Computed values

Formula	Symmetry	System	measured	Theory	Remark	Electron affinity [eV]
In2SeS	P63mc	sheet, 1 layer	-	r²SCAN+D3(BJ)	doubtful	4.40
GeSiO$_{4}$(010) surface	Pc	slab thickness = 14.1 Å	-	PBE	-	5.13
CsCl-type cesium iodide(110) surface	Pm-3m	slab thickness = 9.6 Å	CsI (Pm-3m): electron affinity 0.1 eV	rSCAN	-	1.18
Al$_{2}$NP(11-20) surface	R3m	slab thickness = 8.7 Å	-	PBE	-	4.25